compound; space group; case; method; calculated energy gap [eV]; experimental value
Li2CdSnS4; Pmn21; -; rev-vdW-DF2; 2.01; band gap = 3.26 eV (orthorhombic)
NbTaLi2O6; R-3, no. 148; uniaxial [11-20] strain of -1.5%; RPBE; 2.75; -